First-principles data

compound  symmetry  system  method  remark  isotropic ²⁷Al hyperfine coupling a [MHz]  axial ²⁷Al hyperfine coupling b (A∥ = a + 2b) [MHz]
θ-Al₂O₃  C2/m  Va_O-Va_Al complex, charge +1, spin 1, on the Al site with 4 O at a mean 1.77 Å and the O site with 3 Al at a mean 1.83 Å, about C1 symmetry, nucleus: Al with 4 O at 1.76 to 1.79 Å, 6.04 Å from the atom with the most spin  DFT-HSE06  the isotropic part lacks core polarization  -7.83  0.42
wurtzite AlN  -  Al_N, charge +3, spin 1/2, about C1 symmetry, nucleus: Al with 3 N at 1.83 to 1.87 Å and 1 Al at 2.54 Å, 2.54 Å from the atom with the most spin  DFT-HSE06  this charge is never the stable one; the isotropic part lacks core polarization  100  12.0